At the DFT-PBEsol level, the band of the antisymmetric Mo-N stretch of N bonded to two C and two Mo (mixed with the skeletal bend at N bonded to two C and two Mo; one mode per cell) at the reacting site before the step NMe2* → MeN=CH2* + H* (earlier: NMe2 is adsorbed alone) on adsorbate-free Mo(110) (supercell cross-section 1.1 nm²) (remark: not checked against measurements) shows an infrared intensity (per cell, field normal to the surface) of 0.0 km/mol.

At the r²SCAN+rVV10 level, an N atom (in C9H17N2O3Zr; bonded to 2 C and Zr; one of 2 alike) of the adsorbed product of the step O-Zr(C5H5)(NMe2)2* + O3 → O-Zr(NMe2)2(C5H5O3)* (earlier: ZrCp(NMe2)3 binds at O-H and loses NMe2 as HNMe2) on α-cristobalite SiO₂(101) slab with single (Q3) silanols at a coverage of 4.9 nm⁻² (0.61 nm⁻² coverage) (remark: the product may have lower forms) shows a shortest bond length N-C of 1.44 Å, a longest bond length N-C of 1.46 Å, a bond length N-Zr of 2.03 Å and a height above the adsorbate-free surface's top heavy atom of 2.1 Å.